LDA on r²SCAN+rVV10 geometries run on free-standing (101)-cut membrane of rutile-structured TiO₂ (P42/mnm) comprising 6 cationic layers, 2×1 slab, coverage of 5 HF per 50 Å² on each face (remark: not checked against measurements; these methods wrongly put other TiO2 phases below rutile) finished: E − E(bulk P42/mnm rutile + free HF) at 0 K = -360.2 meV per cation